TlSnVCl6 (P312) by r2SCAN+U+rVV10 → V 3d orbital occupancy per atom 3.4, mean energy of the filled vanadium 3d states measured from the valence band edge -2.47 eV, Cl 3p orbital occupancy per atom 5.4, mean energy of the filled chlorine 3p states measured from the valence band edge -3.17 eV
CaCl6MgMn (#102) by r2SCAN+U → Mn 3d orbital occupancy per atom 5.2, mean energy of the filled manganese 3d states measured from the valence band edge -2.48 eV, Cl 3p orbital occupancy per atom 5.7, mean energy of the filled chlorine 3p states measured from the valence band edge -1.85 eV
Ba2Bi6O27SrTa6 (#71) by r²SCAN → Ba 5p orbital occupancy per atom 5.9, mean energy of the filled barium 5p states measured from the valence band edge -10.06 eV, Bi 6s orbital occupancy per atom 1.8, mean energy of the filled bismuth 6s states measured from the valence band edge -8.78 eV, Bi 6p orbital occupancy per atom 1.3, mean energy of the filled bismuth 6p states measured from the valence band edge -3.69 eV
ordered MgGa0.5Al0.5 (#12) by r²SCAN → Ga 4s orbital occupancy per atom 1.5, occupied Ga 4s band center relative to the Fermi level -6.01 eV, Ga 4p orbital occupancy per atom 2.8, occupied Ga 4p band center relative to the Fermi level -2.99 eV, Al 3p orbital occupancy per atom 2.8, occupied Al 3p band center relative to the Fermi level -3.22 eV
CuInS8V4 (#119) by r²SCAN → Cu 3d orbital occupancy per atom 9.7, mean energy of the filled copper 3d states measured from the valence band edge -2.15 eV, In 5s orbital occupancy per atom 0.9, mean energy of the filled indium 5s states measured from the valence band edge -7.36 eV, In 5p orbital occupancy per atom 1.5, V 3d orbital occupancy per atom 3.7
As3Hf2Ni3 (#62) by r²SCAN → As 4p orbital occupancy per atom 3.8, occupied As 4p band center relative to the Fermi level -4.85 eV
CaS3Sn (#14) by r2SCAN+rVV10 → Sn 5s orbital occupancy per atom 1.2, mean energy of the filled tin 5s states measured from the valence band edge -8.27 eV, Sn 5p orbital occupancy per atom 2.0, S 3p orbital occupancy per atom 4.9, mean energy of the filled sulfur 3p states measured from the valence band edge -1.96 eV
Ba2Co2O6Pa (#166) by r2SCAN+U → Pa 5f orbital occupancy per atom 1.6, mean energy of the filled protactinium 5f states measured from the valence band edge -3.01 eV, O 2p orbital occupancy per atom 5.0, mean energy of the filled oxygen 2p states measured from the valence band edge -3.50 eV